At the Stillinger-Weber (force field) level, Hg4SSeTe2 [P-42m] shows an elastic modulus C44 of 20.92 GPa, a highest Gamma-point phonon wavenumber of the calculated cell of 322.7 cm^-1, a Voigt-Reuss-Hill Poisson ratio ν_VRH of 0.348, an aggregate compressional wave velocity V_P of 2.963 km s⁻¹, an aggregate shear-wave velocity V_S of 1.430 km s⁻¹ and a Debye temperature from elastic constants of 154.1 K.